When Y4AsS3 in Pm-3m is calculated with r²SCAN, the 400–700 nm absorption cross section per volume of a sphere in water in the small-particle limit is 40 μm²/μm³ and the 700–1350 nm absorption cross section per volume of a sphere in water in the small-particle limit is 7.8 μm²/μm³.
When SrLa2YCo in P4/mmm is calculated with r²SCAN, the 400–700 nm absorption cross section per volume of a sphere in water in the small-particle limit is 18 μm²/μm³ and the 700–1350 nm absorption cross section per volume of a sphere in water in the small-particle limit is 6.8 μm²/μm³.
We ran r²SCAN on La2Ni4CuSn3 in P-4m2 and found that its 400–700 nm absorption cross section per volume of a sphere in water in the small-particle limit is 22 μm²/μm³ and its 700–1350 nm absorption cross section per volume of a sphere in water in the small-particle limit is 6.8 μm²/μm³.
When WCoB in Pnma is calculated with r²SCAN, the 400–700 nm absorption cross section per volume of a sphere in water in the small-particle limit is 10 μm²/μm³ and the 700–1350 nm absorption cross section per volume of a sphere in water in the small-particle limit is 2.9 μm²/μm³.
When CsBaHg4 in P6/mmm is calculated with r²SCAN, the 400–700 nm absorption cross section per volume of a sphere in water in the small-particle limit is 22 μm²/μm³ and the 700–1350 nm absorption cross section per volume of a sphere in water in the small-particle limit is 11 μm²/μm³.
When Mg3Ag3Ga2 in P-62m is calculated with r²SCAN, the 400–700 nm absorption cross section per volume of a sphere in water in the small-particle limit is 11 μm²/μm³ and the 700–1350 nm absorption cross section per volume of a sphere in water in the small-particle limit is 2.4 μm²/μm³.
When Sc2MoAg in P4/mmm is calculated with r²SCAN, the 400–700 nm absorption cross section per volume of a sphere in water in the small-particle limit is 17 μm²/μm³ and the 700–1350 nm absorption cross section per volume of a sphere in water in the small-particle limit is 6.5 μm²/μm³.
We ran r²SCAN on Ti5O2 in C2/c and found that its 400–700 nm absorption cross section per volume of a sphere in water in the small-particle limit is 13 μm²/μm³ and its 700–1350 nm absorption cross section per volume of a sphere in water in the small-particle limit is 4.7 μm²/μm³.
When MgCu2Au6 in C2/m is calculated with r²SCAN, the 400–700 nm absorption cross section per volume of a sphere in water in the small-particle limit is 27 μm²/μm³ and the 700–1350 nm absorption cross section per volume of a sphere in water in the small-particle limit is 1.5 μm²/μm³.
We ran r²SCAN on LaRhPt2Ga4 in R-3m and found that its 400–700 nm absorption cross section per volume of a sphere in water in the small-particle limit is 18 μm²/μm³ and its 700–1350 nm absorption cross section per volume of a sphere in water in the small-particle limit is 5.4 μm²/μm³.
We ran r²SCAN+rVV10 on La8NSe4S3 in R-3m and found that its 400–700 nm absorption cross section per volume of a sphere in water in the small-particle limit is 27 μm²/μm³ and its 700–1350 nm absorption cross section per volume of a sphere in water in the small-particle limit is 14 μm²/μm³.
When Ca2Rh3PtSb4 in P-4m2 is calculated with r²SCAN, the 400–700 nm absorption cross section per volume of a sphere in water in the small-particle limit is 28 μm²/μm³ and the 700–1350 nm absorption cross section per volume of a sphere in water in the small-particle limit is 6.9 μm²/μm³.